Calculated properties

DFT-HSE06 predicts that Cs3Au3P2 in R-3m, #166 (+2.25% uniaxial strain along [11-20], other dimensions held) has a theoretical band gap of 1.73 eV.
DFT (LDA) predicts that TaNbNi6 in Cmmm has a theoretical band gap of 0.00 eV.
HSE03+SOC predicts that ZrW2N3 in R32, #155 has a theoretical band gap of 0.00 eV.
DFT (LDA) predicts that CsK2InCl6 in R3, #146 has a theoretical band gap of 3.63 eV.
HISS gives CuHg2GaTe4 in Cm, #8 a theoretical band gap of 0.52 eV.
DFT-r2SCAN predicts that BaMgAlSn2 in I-4m2, #119 has a theoretical band gap of 0.00 eV.
DFT-r2SCAN predicts that RuIrCuAl3 in P2/m has a theoretical band gap of 0.00 eV.
DFT-HSE06 gives Pd2RhIn3 in P-3m1, #164 a theoretical band gap of 0.00 eV.
DFT-HSE06 predicts that Cu2CaSiS4 in I-42m has a theoretical band gap of 3.05 eV.
CAM-B3LYP gives Ag2ScBO4 in I-4, #82 (+2.4% shear strain between [100] and [001]) a theoretical band gap of 5.55 eV.
DFT-HSE06 predicts that Ba3HfZr2O9 in P-3m1, #164 (+2.25% shear strain between [0001] and [11-20]) has a theoretical band gap of 4.76 eV.
HISS predicts that V4CrMo3 in Fmmm, #69 has a theoretical band gap of 0.00 eV.